DFT results

cubic Ni3Si (Pm-3m, #221), L1_2 structure, uniaxial tension along [100], all other stress components relaxed | DFT (PBEsol) (remark: past the first instability in r2SCAN) | true tensile stress σ at ε = 5%: 11.9 GPa | true tensile stress σ at ε = 7.5%: 17.9 GPa | true tensile stress σ at ε = 10%: 23.5 GPa | true tensile stress σ at ε = 12.5%: 28.4 GPa | true tensile stress σ at ε = 15%: 32.7 GPa | true tensile stress σ at ε = 17.5%: 36.0 GPa
W (Im-3m, #229), ordered alloy formed by replacing 1 out of every 16 W atoms with Y, charge-neutral W15Y cell with Pm-3m symmetry, uniaxial tensile loading along [100], all other stress components relaxed to zero | RPBE | true tensile stress σ at ε = 15%: 23.9 GPa | true tensile stress σ at ε = 17.5%: 23.2 GPa
GaAs (F-43m, #216), ordered alloy formed by replacing 1 out of every 8 Ga atoms with Sn, Ga7SnAs8 (F-43m), uncharged cell, stretched in the [111] direction with all other strains free to relax | DFT (PBEsol) | true tensile stress σ at ε = 1%: 0.63 GPa | true tensile stress σ at ε = 2.5%: 1.93 GPa | true tensile stress σ at ε = 5%: 4.12 GPa | true tensile stress σ at ε = 7.5%: 6.33 GPa | true tensile stress σ at ε = 10%: 8.23 GPa | true tensile stress σ at ε = 12.5%: 9.71 GPa
tetragonal CuAl2 (I4/mcm, #140), C16-type, [001] tensile loading, transverse and shear stresses relaxed | DFT (PBEsol) | true tensile stress σ at ε = 1%: 1.54 GPa | true tensile stress σ at ε = 2.5%: 3.49 GPa | true tensile stress σ at ε = 5%: 6.14 GPa | true tensile stress σ at ε = 5.6%: 6.43 GPa | true tensile stress σ at ε = 6.2%: 6.52 GPa
GeTe (R3m), polar rhombohedral structure, in tension along [2-1-13], other stresses relaxed | RPBE | true tensile stress σ at ε = 1%: 0.17 GPa | true tensile stress σ at ε = 2.5%: 0.40 GPa | true tensile stress σ at ε = 5%: 0.61 GPa | true tensile stress σ at ε = 6.2%: 0.68 GPa | true tensile stress σ at ε = 7.5%: 0.72 GPa | true tensile stress σ at ε = 8.7%: 0.72 GPa
cubic BP (F-43m, #216), under uniaxial tension along [110], all other stress components relaxed | DFT (PBEsol) | true tensile stress σ at ε = 15%: 36.4 GPa | true tensile stress σ at ε = 17.5%: 39.0 GPa | true tensile stress σ at ε = 20%: 40.9 GPa
Ge (Fd-3m, #227), ordered alloy formed by replacing 1 out of every 16 Ge atoms with Zn, Ge15Zn (F-43m), uncharged cell, stretched in the [111] direction with all other strains free to relax | DFT (PBEsol) | true tensile stress σ at ε = 15%: 12.0 GPa | true tensile stress σ at ε = 17.5%: 12.8 GPa | true tensile stress σ at ε = 18.8%: 13.0 GPa | true tensile stress σ at ε = 20%: 12.9 GPa | true tensile stress σ at ε = 22.5%: 12.8 GPa | true tensile stress σ at ε = 25%: 12.7 GPa
hexagonal WC (P-6m2, #187), WC structure, uniaxial tensile stress along [2-1-10] superimposed on a constant 2 GPa hydrostatic tension, stress and strain measured from the hydrostatically prestressed state | DFT (r2SCAN) | true tensile stress σ at ε = 1%: 6.12 GPa | true tensile stress σ at ε = 2.5%: 14.6 GPa | true tensile stress σ at ε = 5%: 26.8 GPa | true tensile stress σ at ε = 7.5%: 37.4 GPa | true tensile stress σ at ε = 10%: 46.3 GPa | true tensile stress σ at ε = 12.5%: 53.2 GPa
SrF2 (Fm-3m), fluorite-type structure, in tension along [100], other stresses relaxed | DFT (r2SCAN) | true tensile stress σ at ε = 1%: 1.01 GPa | true tensile stress σ at ε = 2.5%: 2.51 GPa | true tensile stress σ at ε = 5%: 5.01 GPa | true tensile stress σ at ε = 7.5%: 7.53 GPa | true tensile stress σ at ε = 10%: 10.0 GPa | true tensile stress σ at ε = 12.5%: 12.6 GPa
cubic SiC (F-43m, #216), stretched along [100] with all other stress components relaxed to a constant 4 GPa hydrostatic pressure, stress and strain in excess of their hydrostatic values | RPBE | true tensile stress σ at ε = 30%: 90.8 GPa | true tensile stress σ at ε = 32.5%: 92.5 GPa | true tensile stress σ at ε = 35%: 92.1 GPa | true tensile stress σ at ε = 37.5%: 90.2 GPa
tetragonal IrO2 (P4_2/mnm, #136), rutile-type, tension parallel to [001] (other stress components fully relaxed) | RPBE (remark: past the first instability in r2SCAN) | true tensile stress σ at ε = 15%: 48.3 GPa | true tensile stress σ at ε = 17.5%: 48.0 GPa | true tensile stress σ at ε = 20%: 45.9 GPa
Cu (Fm-3m, #225), ordered alloy formed by replacing 1 out of every 16 Cu atoms with Zr, neutral Cu15Zr cell with Fmmm symmetry, [110] tension, lateral contraction and shears free to relax | DFT (r2SCAN) | true tensile stress σ at ε = 7.5%: 3.36 GPa | true tensile stress σ at ε = 10%: 1.59 GPa
Co (P63/mmc), in uniaxial strain normal to (10-10), lateral lattice held | DFT (PBEsol) (remark: past the first instability in PBEsol) | true tensile stress σ at ε = 33%: 38.1 GPa | true tensile stress σ at ε = 36%: 37.1 GPa
cubic NaCl (Fm-3m, #225), under uniaxial tension along [111], all other stress components relaxed | DFT (r2SCAN) (remark: past the first instability in r2SCAN) | true tensile stress σ at ε = 22.5%: 8.26 GPa | true tensile stress σ at ε = 25%: 9.00 GPa | true tensile stress σ at ε = 27.5%: 9.72 GPa | true tensile stress σ at ε = 30%: 10.3 GPa | true tensile stress σ at ε = 32.5%: 10.9 GPa | true tensile stress σ at ε = 35%: 11.4 GPa
GaN (P6_3mc, #186), ordered alloy formed by replacing 1 out of every 8 Ga atoms with Al, wurtzite-type, uncharged Ga7AlN8 cell in space group P3m1, [0001] tensile loading with all other stresses relaxed to zero | DFT (PBEsol) | true tensile stress σ at ε = 1%: 3.44 GPa | true tensile stress σ at ε = 2.5%: 8.58 GPa | true tensile stress σ at ε = 5%: 16.8 GPa | true tensile stress σ at ε = 7.5%: 24.1 GPa | true tensile stress σ at ε = 10%: 30.0 GPa | true tensile stress σ at ε = 12.5%: 33.9 GPa
VN (Fm-3m), in tension along [111], other stresses relaxed | DFT (PBEsol) (remark: in r2SCAN the structure is unstable, or nearly so, even before it's strained) | true tensile stress σ at ε = 15%: 40.4 GPa | true tensile stress σ at ε = 17.5%: 48.3 GPa | true tensile stress σ at ε = 20%: 56.6 GPa | true tensile stress σ at ε = 22.5%: 64.8 GPa | true tensile stress σ at ε = 25%: 72.4 GPa | true tensile stress σ at ε = 27.5%: 79.3 GPa
Ru (P63/mmc), ordered alloy with Nb on 1 of 16 Ru sites, neutral Ru15Nb cell of symmetry P-6m2, in tension along [0001], other stresses relaxed | DFT (PBEsol) | true tensile stress σ at ε = 12.5%: 41.0 GPa | true tensile stress σ at ε = 15%: 39.6 GPa
TiN (Fm-3m, #225), ordered alloy formed by replacing 1 out of every 8 Ti atoms with Ir, neutral Ti7IrN8 cell of symmetry Fm-3m, in tension along [100], other stresses relaxed | DFT (r2SCAN) | true tensile stress σ at ε = 1%: 3.19 GPa | true tensile stress σ at ε = 1.75%: 4.34 GPa | true tensile stress σ at ε = 2.5%: 4.51 GPa | true tensile stress σ at ε = 5%: 6.64 GPa | true tensile stress σ at ε = 7.5%: 8.62 GPa | true tensile stress σ at ε = 10%: 12.6 GPa